[r²SCAN] Ti₂TaZn (P4/mmm): ε″ (interband, 3 eV) = 18, ε″ (interband, 5 eV) = 6.4
[r²SCAN] Tm₆RuO₁₂ (R-3): formation energy per atom = -3.38 eV/atom
[r²SCAN] Ta₄Au₂CN (P-3m1): L* = 78, CIELAB a* (+ red, − green) = 2, b* (CIELAB color) = 4, C* value in CIELAB color space = 4
[r²SCAN] Mg2AuAl3 (P63/mmc): optical reflectivity R at 450 nm = 71 %, optical reflectivity R at 550 nm = 73 %, optical reflectivity R at 633 nm = 73 %, optical reflectivity R at 650 nm = 73 %
[r²SCAN] Zr₃Ir₂PtAl₃ (P-62m) (remark: metallic, and in good metals electrons carry most of the heat): ratio of bulk to shear moduli (K/G) = 2.68, v_l = 5.14 km/s, shear sound velocity = 2.57 km/s, average sound velocity = 2.88 km/s, θ_D = 331 K, glass limit of κ_lat = 0.85 W/m·K
[r²SCAN] Mn₆CoNi (P4/mmm): elastic constant C11 = 246 GPa, elastic constant C12 = 15.8 GPa, elastic constant C13 = 84.4 GPa, elastic constant C33 = 185 GPa, elastic constant C44 = 122 GPa, elastic constant C66 = 46.4 GPa
[r²SCAN] Pt₅Al₃ (Pbam): per-atom electron population of the occupied Pt(5d) states = 9.0, E_F-referenced center of mass of the occupied Pt 5d partial DOS = -4.15 eV, per-atom electron population of the occupied Al(3p) states = 2.2, E_F-referenced center of mass of the occupied Al 3p partial DOS = -5.28 eV
[r²SCAN] K₃ScNb₂O₈ (P-3m1): average volume per atom = 16.3 Å^3/atom
[r²SCAN] Ni₂ZrSb (P6₃/mmc): per-atom electron population of the occupied Sb(5p) states = 3.7, E_F-referenced center of mass of the occupied Sb 5p partial DOS = -4.37 eV
[r²SCAN] LiGeSbSe3 (P3m1): per-atom electron population of the occupied Se(4p) states = 4.6, mean energy of the filled selenium 4p states measured from the valence band edge = -2.91 eV
[r²SCAN] SrCeNi2Ge4 (Amm2): plasma frequency = 3.03 eV, Fermi-surface rms average of v_F = 3.93 ×10⁵ m/s, interconnect figure of merit ρλ = 23.0 ×10⁻¹⁶ Ω m², ω_p,min = 2.44 eV, max. plasma freq. = 3.43 eV, resistivity scaling figure of merit ρλ for the best axis = 19.3 ×10⁻¹⁶ Ω m²
[r²SCAN] Y₂Mg₃Ga₄ (Cmce): ε″ (interband, 0.5 eV) = 85, ε″ (interband, 0.75 eV) = 51, ε″ (interband, 1 eV) = 41, ε″ (interband, 1.25 eV) = 41, ε″ (interband, 1.5 eV) = 34, ε″ (interband, 2 eV) = 25
[r²SCAN] Ca₈CdTl₂ (C2/m): per-atom electron population of the occupied Cd(4d) states = 10, E_F-referenced center of mass of the occupied Cd 4d partial DOS = -8.70 eV, per-atom electron population of the occupied Tl(6s) states = 1.7, E_F-referenced center of mass of the occupied Tl 6s partial DOS = -6.60 eV, per-atom electron population of the occupied Tl(6p) states = 4.0, E_F-referenced center of mass of the occupied Tl 6p partial DOS = -1.14 eV
[r²SCAN+rVV10] CsBeCrSe₃ (Cmcm): electron effective mass along the c axis = 0.35 m_e, electron effective mass m_e* along the a direction = 4.5 m_e
[HSE06] Tl₃Pu₂TiS₆ (C2/m): calculated E_gap = 1.76 eV
[r²SCAN+rVV10] TaV2Se4S2 (P3m1): plasma frequency = 1.27 eV, Fermi-surface rms average of v_F = 2.39 ×10⁵ m/s, interconnect figure of merit ρλ = 83.5 ×10⁻¹⁶ Ω m², ω_p,min = 0.28 eV, max. plasma freq. = 1.54 eV, resistivity scaling figure of merit ρλ for the best axis = 57.5 ×10⁻¹⁶ Ω m²